* aminated (001) facet of monoclinic HfO2 with bridge sites occupied by NH2 at 3.8 groups/nm² and OH at 3.8 groups/nm², reaction N-H* + MoO2Cl2 → N-MoO2Cl* + HCl, A = 1.06 nm² per cell: HSE06-D3(BJ)//r²SCAN+rVV10 (remark: r2SCAN+rVV10 missed its lab check on barriers; a higher saddle may lie on the way; the slab has a lower form) energy barrier with respect to the adsorbed state 1.24 eV, TS energy relative to separated reactants -0.90 eV
* clean TiN(100), reaction Co(CO)3(NO) → Co(CO)2(NO)* + CO*, A = 1.16 nm² per cell: r²SCAN+rVV10 (remark: this method missed its lab check on barriers; from a constrained structure, not a true saddle; its electronic state is in doubt; the adsorbed molecule has a nearly broken bond) energy barrier with respect to the adsorbed state 0.97 eV
* clean W(110), reaction C4H4N* + H2 → pyrrole + H* at a full inhibitor layer of pyrrole (bound by pyrrole → C4H4N* + ½ H2; 4.7 per nm²), A = 1.48 nm² per cell: RPBE//r²SCAN+rVV10 (remark: r2SCAN+rVV10 missed its lab check on layers' densities and losses; a barrierless path may exist; a lower path may exist; the saddle may be that of another motion) energy barrier with respect to the adsorbed state 1.49 eV, TS energy relative to separated reactants 1.75 eV
* amorphous SiO2 with Si-bound CH3 groups at an areal density of 4.1 nm⁻², reaction Mo(PhEt)2 → Mo(PhEt)* + PhEt (Mo(PhEt)2 = bis(ethylbenzene)molybdenum), A = 1.45 nm² per cell: HSE06-D3(BJ)//r²SCAN+rVV10 (remark: r2SCAN+rVV10 missed its lab check on barriers; a higher saddle may lie on the way; a lower path may exist; an unconfirmed saddle; may include the release of crowding strain; one patch of a glass that a learned potential made; the slab may have a lower form) energy barrier with respect to the adsorbed state 1.87 eV, TS energy relative to separated reactants 1.04 eV